{"formula": "CoPd2Pt2Ni4", "sg": "Imm2, no. 44", "xc": "EAM (force field)", "atomic volume [A^3/atom]": 13}
{"formula": "NaP2SbS6", "sg": "P21, no. 4", "xc": "hybrid DFT (HSE06)", "calculated widest gap in the density of states around E_F [eV]": 3.122, "calculated E_LUMO − E_HOMO [eV]": 3.122}